| Formula | Symmetry | System | Method | Remark | Electron effective mass m* [m₀] |
|---|---|---|---|---|---|
| lithium fluoride | - | P = 10 GPa | r2SCAN | doubtful | 0.96 |
| ordered Sc0.25Al0.25Ga0.5N | R3m, rhombohedral | - | PBE+rVV10L | - | 0.37 |
| ordered Ge1.5Si1.5N4 | P-6, hexagonal | +2% strain applied along the [0001] axis | PBE+D3(BJ) | - | 0.40 |
| ilmenite CdTiO3 | R-3 | - | LAK | - | 2.05 |
| ordered Ge0.3Si0.7 | R3m, rhombohedral | biaxially strained by +1.6% in the (010) plane, cell otherwise fixed | GFN1-xTB (tight binding) | doubtful | 0.36 |
| CdBa2O3 | C2/c, monoclinic | - | PBEsol | - | 0.40 |
| HfGeSi2O8 | P3m1 | - | PBEsol | - | 0.64 |
| MgCo2O4 | Pmmn | -2.4% biaxial strain in the (100) plane | r²SCAN+rVV10 | - | 1.17 |
| ordered Hf0.75Zr0.25O2 | I-42m, tetragonal | lattice fixed to that of Hf3TiO8 | r²SCAN+SOC | - | 0.94 |
| SrSnHfZrO6 | R3m | -1.5% biaxial strain in the (0001) plane | PBE | doubtful | 0.86 |
| GaB5N4P2 | Cm, monoclinic | - | PBE+D3(BJ) | - | 0.84 |
| Si3CO8 | C2, monoclinic | +0.75% (001) biaxial strain | PBEsol | - | 0.53 |
| AlBaSiH | P3m1, trigonal | -0.5% (0001) biaxial strain | LDA (VWN) | - | 0.28 |
| ZrMg2SiO6 | R3, rhombohedral | lattice fixed to that of Mg2TiSiO6 | r²SCAN+rVV10 | doubtful | 2.24 |
| Ta2O5 | Pbam | +1.12% shear strain between [010] and [100] | PBEsol | - | 0.69 |
| Y3AgS3TeSe | P-6, hexagonal | - | PBEsol | doubtful | 0.98 |